Simulation summary

We ran strained cells' stresses (r2SCAN) on K<sub>2</sub>CdSn (space group No. 63) (temperature: 600, bands: hse06, carriers: electrons, doping: 19) and found that its longitudinal modulus, as AMSET was given it is 27 GPa.
We ran strained cells' stresses (r2SCAN) on wurtzite AlSb (space group P63mc) (temperature: 300, bands: hse06, carriers: holes, doping: 19) and found that its longitudinal modulus, as AMSET was given it is 98 GPa.
We ran strained cells' stresses (r2SCAN) on NaAgSbAs (space group No. 33) (temperature: 900, bands: hse06, carriers: electrons, doping: 19) and found that its longitudinal modulus, as AMSET was given it is 70 GPa.
We ran strained cells' stresses (r2SCAN) on ordered Cd<sub>0.5</sub>Zn<sub>0.5</sub>Sb<sub>1.5</sub>As<sub>0.5</sub> (space group No. 76) and found that its longitudinal modulus, as AMSET was given it is 72 GPa.
When ordered BeSnAs<sub>1.5</sub>P<sub>0.5</sub> (space group No. 5) is calculated with strained cells' stresses (r2SCAN), the longitudinal modulus, as AMSET was given it is 135 GPa.
When Cs<sub>2</sub>NaNiPd<sub>2</sub>RhTe<sub>6</sub> (space group No. 12) (temperature: 300, bands: hse06, carriers: holes, doping: 19) is calculated with strained cells' stresses (r2SCAN+rVV10), the longitudinal modulus, as AMSET was given it is 57 GPa.
We ran strained cells' stresses (r2SCAN) on Pb2TeS (space group Pmn21) (temperature: 900, bands: hse06, carriers: holes, doping: 19) and found that its longitudinal modulus, as AMSET was given it is 63 GPa.
When AuAlTe2 (space group Ibam) (temperature: 900, bands: hse06, carriers: electrons, doping: 19) is calculated with strained cells' stresses (r2SCAN+rVV10), the longitudinal modulus, as AMSET was given it is 44 GPa.
We ran strained cells' stresses (r2SCAN+rVV10) on CdSb<sub>2</sub> (space group No. 98) (temperature: 600, bands: hse06, carriers: holes, doping: 19) and found that its longitudinal modulus, as AMSET was given it is 59 GPa.
We ran strained cells' stresses (r2SCAN) on CuAuGaAlTe<sub>4</sub> (space group No. 82) (temperature: 600, bands: hse06, carriers: holes, doping: 19) and found that its longitudinal modulus, as AMSET was given it is 87 GPa.
We ran strained cells' stresses (r2SCAN+rVV10) on Ga<sub>2</sub>Te<sub>5</sub> (space group No. 87) (temperature: 600, bands: hse06, carriers: holes, doping: 19) and found that its longitudinal modulus, as AMSET was given it is 52 GPa.
We ran r²SCAN on In<sub>2</sub>S<sub>3</sub> (space group No. 70) (temperature: 300, carriers: electrons, doping: 19) and found that its longitudinal modulus, as AMSET was given it is 92 GPa.
When InGaTe<sub>5</sub> (space group No. 82) (temperature: 600, bands: hse06, carriers: electrons, doping: 19) is calculated with strained cells' stresses (r2SCAN), the longitudinal modulus, as AMSET was given it is 38 GPa.
We ran strained cells' stresses (r2SCAN) on Cs<sub>4</sub>HgGa<sub>12</sub>Sb<sub>6</sub>P<sub>4</sub> (space group No. 217) (temperature: 900, bands: hse06, carriers: electrons, doping: 19) and found that its longitudinal modulus, as AMSET was given it is 107 GPa.
When ordered AgIn<sub>0.5</sub>Ga<sub>0.5</sub>TeSe (space group No. 1) is calculated with strained cells' stresses (r2SCAN), the longitudinal modulus, as AMSET was given it is 69 GPa.
We ran strained cells' stresses (r2SCAN) on Ag<sub>2</sub>CdSnTe<sub>4</sub> (space group No. 82) (temperature: 300, bands: hse06, carriers: holes, doping: 19) and found that its longitudinal modulus, as AMSET was given it is 59 GPa.
When AuAsTe (space group C2/c) (temperature: 300, bands: hse06, carriers: holes, doping: 19) is calculated with strained cells' stresses (r2SCAN+rVV10), the longitudinal modulus, as AMSET was given it is 67 GPa.
We ran strained cells' stresses (r2SCAN+rVV10) on Ba3MgTe2S3 (space group P21) and found that its longitudinal modulus, as AMSET was given it is 35 GPa.
When Cd<sub>2</sub>ZnSe<sub>3</sub> (space group No. 44) is calculated with strained cells' stresses (r2SCAN+rVV10), the longitudinal modulus, as AMSET was given it is 82 GPa.
We ran strained cells' stresses (r2SCAN+U) on InWO<sub>4</sub> (space group No. 12) (temperature: 600, bands: hse06, carriers: holes, doping: 19) and found that its longitudinal modulus, as AMSET was given it is 336 GPa.
When β-PtO<sub>2</sub> (temperature: 600, bands: hse06, carriers: electrons, doping: 21) is calculated with strained cells' stresses (r2SCAN), the longitudinal modulus, as AMSET was given it is 369 GPa.
When rhombohedral BN (temperature: 300, bands: hse06, carriers: holes, doping: 19) is calculated with strained cells' stresses (r2SCAN+rVV10), the longitudinal modulus, as AMSET was given it is 282 GPa.
When half-Heusler ZrRuTe (temperature: 900, carriers: holes, doping: 19) is calculated with r²SCAN, the longitudinal modulus, as AMSET was given it is 240 GPa.
We ran strained cells' stresses (r2SCAN+rVV10) on LuSc5Au6Sb8 (space group I-4) (temperature: 600, bands: hse06, carriers: holes, doping: 19) and found that its longitudinal modulus, as AMSET was given it is 147 GPa.
We ran strained cells' stresses (r2SCAN) on Cu<sub>3</sub>Au<sub>3</sub>Ta<sub>2</sub>Se<sub>8</sub> (space group No. 160) (temperature: 600, bands: hse06, carriers: holes, doping: 19) and found that its longitudinal modulus, as AMSET was given it is 59 GPa.
When SrCu2SiTe4 (space group I-42m) (temperature: 600, bands: hse06, carriers: electrons, doping: 19) is calculated with strained cells' stresses (r2SCAN), the longitudinal modulus, as AMSET was given it is 44 GPa.
When YRhTe (space group F-43m) (temperature: 600, carriers: holes, doping: 19) is calculated with strained cells' stresses (r2SCAN+rVV10), the longitudinal modulus, as AMSET was given it is 177 GPa.
We ran strained cells' stresses (r2SCAN+rVV10) on KGeSb (space group No. 166) and found that its longitudinal modulus, as AMSET was given it is 59 GPa.
We ran strained cells' stresses (r2SCAN) on Au<sub>3</sub>InO<sub>6</sub> (space group No. 12) and found that its longitudinal modulus, as AMSET was given it is 160 GPa.
When GeAsSe (space group No. 52) is calculated with strained cells' stresses (r2SCAN+rVV10), the longitudinal modulus, as AMSET was given it is 51 GPa.
We ran strained cells' stresses (r2SCAN) on CdGaSbS (space group No. 31) (temperature: 900, bands: hse06, carriers: electrons, doping: 19) and found that its longitudinal modulus, as AMSET was given it is 90 GPa.
We ran strained cells' stresses (r2SCAN+U) on AgCu<sub>3</sub>O<sub>2</sub> (space group No. 214) (temperature: 600, bands: hse06, carriers: holes, doping: 19) and found that its longitudinal modulus, as AMSET was given it is 111 GPa.